compound; space group; system; theory; remark; result
CaAg; Cmcm; (100) surface, 8.2 Å film; DFT-PBE; -; "mean distance to the nearest neighbour 2.985 Å; distance between the film's outermost nuclei 5.932 Å; shortest distance between two atoms 2.846 Å"
(0001)-oriented beta-trisilicon tetranitride surface; P6₃/m, #176; 4.4 Å thick film; DFT-PBE; -; "mean distance to the nearest neighbour 1.675 Å; distance between the film's outermost nuclei 3.610 Å; shortest distance between two atoms 1.616 Å"
(100)-oriented monoclinic yttrium orthoniobate surface; P2₁, #4; 5.2 Å thick film; DFT-PBE; -; "mean distance to the nearest neighbour 1.980 Å; distance between the film's outermost nuclei 4.308 Å; shortest distance between two atoms 1.822 Å"
(11-20)-oriented trigonal BeCdHgSe₃ surface; P3m1, #156; 4.1 Å thick film; DFT-r2SCAN; -; "mean distance to the nearest neighbour 2.372 Å; distance between the film's outermost nuclei 2.817 Å; shortest distance between two atoms 2.147 Å"
WMoO6; Amm2; sheet, 3 layers; rev-vdW-DF2; -; "mean distance to the nearest neighbour 1.811 Å; height between the outermost atoms 21.16 Å; mean spacing of the layers 7.382 Å"
(100)-oriented tetragonal calcium pernitride surface; I4/mmm, #139; 5.3 Å thick film; DFT-PBEsol; -; "mean distance to the nearest neighbour 1.616 Å; distance between the film's outermost nuclei 3.781 Å; shortest distance between two atoms 1.197 Å"
NaBi; -; (110) surface slab, around 14 Å thick, {100} surface in the parent cubic setting, substitutional Cd on the outermost Na sites; DFT-PBEsol; -; "mean distance to the nearest neighbour 3.326 Å; height between the outermost atoms 12.05 Å; distance from a replaced site to the nearest atom of the rest of the film 3.369 Å"
nickel monoaluminide; -; (110) surface slab, ≈12 Å thick, Al → Si substitution at the outermost Al sites; DFT-PBEsol; -; "mean distance to the nearest neighbour 2.432 Å; height between the outermost atoms 9.994 Å; distance from a replaced site to the nearest atom of the rest of the film 2.387 Å"
(0001)-oriented rhombohedral ordered W₀.₈Mo₀.₂ surface; R-3m, #166; 9.1 Å thick film; DFT-PBEsol; -; "mean distance to the nearest neighbour 2.574 Å; distance between the film's outermost nuclei 7.665 Å; shortest distance between two atoms 2.483 Å"
(001)-oriented orthorhombic iron monoboride surface; Pnma, #62; 5.9 Å thick film; DFT-PBEsol; -; "mean distance to the nearest neighbour 1.889 Å; distance between the film's outermost nuclei 4.883 Å; shortest distance between two atoms 1.678 Å"
(010)-oriented orthorhombic Cs₃OCl surface; Pnma, #62; 9.0 Å thick film; DFT-PBE; -; "mean distance to the nearest neighbour 2.816 Å; distance between the film's outermost nuclei 7.745 Å; shortest distance between two atoms 2.550 Å"
rhombohedral germanium(II) selenide; -; two-dimensional crystal, 3 layers thick; rev-vdW-DF2; -; mean distance to the nearest neighbour 2.574 Å
(010)-oriented monoclinic TiMoAl₆ surface; C2/m, #12; 7.6 Å thick film; DFT-PBE; -; "mean distance to the nearest neighbour 2.666 Å; distance between the film's outermost nuclei 5.830 Å; shortest distance between two atoms 2.563 Å"
Hf2ZrCN2; I4/mmm; (001) surface, 13.9 Å film; DFT-PBE; -; "mean distance to the nearest neighbour 2.252 Å; distance between the film's outermost nuclei 11.66 Å; shortest distance between two atoms 2.173 Å"
tetragonal ordered FeS₀.₅Se₀.₅; P4mm, #99; two-dimensional crystal, 2 layers thick; rev-vdW-DF2; doubtful; "mean distance to the nearest neighbour 2.193 Å; height between the outermost atoms 7.859 Å; mean spacing of the layers 5.246 Å"
(11-20)-oriented alpha-lithium metagallate surface; R-3m, #166; 5.8 Å thick film; DFT-PBEsol; -; "mean distance to the nearest neighbour 1.913 Å; distance between the film's outermost nuclei 4.400 Å; shortest distance between two atoms 1.839 Å"
hexagonal In₂SbI; P6₃mc, #186; two-dimensional crystal, 2 layers thick; r2SCAN+D3(BJ); -; "mean distance to the nearest neighbour 2.922 Å; height between the outermost atoms 14.49 Å; mean spacing of the layers 8.956 Å"
rutile (titanium(IV) oxide); -; (100) face, 4.6 Å thick film; DFT-r2SCAN; -; "mean distance to the nearest neighbour 1.822 Å; distance between the film's outermost nuclei 4.097 Å; shortest distance between two atoms 1.812 Å"
B2 KCl; Pm-3m; (110) surface, 7.9 Å film; DFT-r2SCAN; -; "mean distance to the nearest neighbour 3.239 Å; distance between the film's outermost nuclei 5.339 Å; shortest distance between two atoms 3.214 Å"
(100)-oriented tetragonal hafnium dioxide surface; P4₂/nmc, #137; 5.3 Å thick film; DFT (LDA); -; "mean distance to the nearest neighbour 2.072 Å; distance between the film's outermost nuclei 3.590 Å; shortest distance between two atoms 2.022 Å"
Sn₂PbGe₃Se₆; -; two-dimensional crystal; DFT-PBEsol; -; "mean distance to the nearest neighbour 2.609 Å; height between the outermost atoms 2.766 Å; lattice constant a 5.915 Å; lattice constant b 9.208 Å; mean distance from Sn to its 5 nearest neighbours 2.894 Å; mean distance from Pb to its 5 nearest neighbours 2.941 Å"
(110)-oriented tetragonal MoFeCuMg surface; P4mm, #99; 7.5 Å thick film; DFT-PBEsol; -; "mean distance to the nearest neighbour 2.508 Å; distance between the film's outermost nuclei 6.457 Å; shortest distance between two atoms 2.393 Å"
monoclinic SnSSe; Pm, #6; two-dimensional crystal, 2 layers thick; r2SCAN+D3(BJ); -; "mean distance to the nearest neighbour 2.614 Å; height between the outermost atoms 9.376 Å; mean spacing of the layers 6.142 Å"
(0001)-oriented hexagonal Fe₃Sn surface; P6₃/mmc, #194; 6.4 Å thick film; DFT-PBEsol; -; "mean distance to the nearest neighbour 2.493 Å; distance between the film's outermost nuclei 4.825 Å; shortest distance between two atoms 2.399 Å"